Simulation summary

Q: What does DFT (r2SCAN) give for an AuMn(101) slab [#123]?
A: The specific surface energy is 1.2 J/m^2.

Q: What does r²SCAN+D4 give for a NbTa2S6(0001) slab [#162]?
A: The specific surface energy is 0.2 J/m^2.